Simulation summary

ωB97X-D3(BJ) run on gaseous InFI2, name: fluorodiiodoindium finished: In–F separation = 1.938 Å, center–ligand internuclear distance R(In–I) = 2.580 Å, θ(F–In–I) = 116 deg, θ(I–In–I) = 128 deg
ωB97X-D3(BJ) run on gaseous InF(OH)⁻, singlet, anion of: fluoro(hydroxo)indium finished: In–F separation = 2.102 Å, In–O separation = 2.102 Å, θ(F–In–O) = 91 deg
ωB97X-D3(BJ) run on reactant-side complex (gas-phase protolysis, InF₃ + N₂H₄ → In(NH₂NH)F₂ + HF), S = 0 finished: indium–fluorine distance for the bond that the reaction cleaves = 1.96 Å, Mayer bond order of the reaction's scissile In–F bond = 0.77, hydrogen–nitrogen distance for the bond that the reaction cleaves = 1.02 Å, Mayer bond order of the reaction's scissile H–N bond = 0.97, indium–nitrogen distance for the bond that the reaction forms = 2.26 Å, Mayer bond order of the In–N bond formed in the reaction = 0.48
ωB97X-D3(BJ) run on gaseous InF3(py), name: trifluoro(pyridine)indium finished: center–ligand internuclear distance R(In–F) = 1.950 Å, In–N separation = 2.217 Å, F-In-F bond angle (min.) = 115 deg, θ_max(F–In–F) = 122 deg, smallest fluorine–indium–nitrogen angle = 96 deg, largest F–In–N bond angle = 106 deg
ωB97X-D3(BJ) run on gaseous InF2, name: indium difluoride finished: center–ligand internuclear distance R(In–F) = 1.958 Å, θ(F–In–F) = 116 deg
ωB97X-D3(BJ) run on vapor-phase ligand metathesis of InF₃ with AlCl₃ giving InClF₂ and AlCl₂F finished: distance between the In and F atoms of the reacting bond in the first reactant = 1.92 Å, Mayer bond order (MBO) of the reactive In–F bond in the first reactant = 0.91, In Hirshfeld charge (first reactant) = 0.99 e, length of the aluminum–chlorine bond that reacts in the second reactant = 2.07 Å, Mayer's bond order for the reacting aluminum-chlorine bond in the second-listed reactant = 1.27, q_Hirshfeld(Al) in reactant 2 = 0.54 e
ωB97X-D3(BJ) run on gaseous InF3(py)⁻, doublet, anion of: trifluoro(pyridine)indium finished: center–ligand internuclear distance R(In–F) = 1.985 Å, In–N separation = 2.090 Å, F-In-F bond angle (min.) = 107 deg, θ_max(F–In–F) = 112 deg, smallest fluorine–indium–nitrogen angle = 106 deg, largest F–In–N bond angle = 113 deg
PBE0-D3(BJ) run on gaseous InF3 finished: In-F bond length (central atom to ligand) = 1.919 Å, IAO atomic charge at the In center = 1.74 e, central-atom In charge from Bader charge analysis = 2.08 e